Within HSE06 hybrid DFT, Ag2 O3 Ti1 in C2/c is found to have a calculated least direct gap of 2.69 eV and a calculated band gap with spin-orbit coupling of 2.61 eV.
Within HSE06 hybrid DFT, PbS in Cmcm is found to have a calculated least direct gap of 1.68 eV. In experiments on PbS (rocksalt, Fm-3m), the smallest direct gap is 0.41 eV (300 K).
Within r2SCAN+U+rVV10, Bi2 Mn1 Ni1 O6 in C2/c is found to have a calculated least direct gap of 1.44 eV and a calculated band gap with spin-orbit coupling of 1.31 eV.
Within HSE06 hybrid DFT, Bi3 O6 Sc1 in Ia3̄ is found to have a calculated least direct gap of 3.29 eV and a calculated band gap with spin-orbit coupling of 2.95 eV.
Within HSE06 hybrid DFT, monoclinic HfF₄ is found to have a calculated least direct gap of 7.90 eV.
Ca1 Pb3 Se4 in Cmmm was studied in r2SCAN meta-GGA, where its calculated least direct gap equals 0.95 eV.
As2 O6 Sr1 in P3̄1m was studied in HSE06 hybrid DFT, where its calculated least direct gap equals 5.99 eV, its calculated band gap with spin-orbit coupling equals 5.72 eV, its density equals 4.96 g/cm³ and its energy above competing phases equals -80 meV/atom.
Bi1 Se3 Y1 in R3m was studied in HSE06+D3, where its calculated least direct gap equals 1.42 eV, its calculated band gap with spin-orbit coupling equals 0.56 eV, its density equals 6.60 g/cm³ and its energy above competing phases equals 59 meV/atom.
Within HSE06 hybrid DFT, MgCdSe2 in Pmn21 is found to have a calculated least direct gap of 2.40 eV and a calculated band gap with spin-orbit coupling of 2.31 eV.
Mg2Si2As3P in C2 was studied in HSE06 hybrid DFT, where its calculated least direct gap equals 1.83 eV and its calculated band gap with spin-orbit coupling equals 1.80 eV.
ilmenite-type TiSnO3 in R-3 was studied in HSE06 hybrid DFT, where its calculated least direct gap equals 2.65 eV.
Mg4Te3Se in P-43m was studied in HSE06 hybrid DFT, where its calculated least direct gap equals 3.00 eV.
Bi3FeO6 in Cmc21 was studied in r2SCAN+U, where its calculated least direct gap equals 2.55 eV and its calculated band gap with spin-orbit coupling equals 2.13 eV.
CsSi2BO6 in I41/acd was studied in HSE06 hybrid DFT, where its calculated least direct gap equals 7.17 eV and its calculated band gap with spin-orbit coupling equals 7.17 eV.
Cu6Zn3As4S12 in P1 was studied in HSE06 hybrid DFT, where its calculated least direct gap equals 1.72 eV and its calculated band gap with spin-orbit coupling equals 1.72 eV.
Within HSE06 hybrid DFT, Cd1 Cu2 Ge1 S2 Te2 in C2 is found to have a calculated least direct gap of 1.13 eV, a calculated band gap with spin-orbit coupling of 1.03 eV, a density of 5.42 g/cm³ and an energy above competing phases of 30 meV/atom.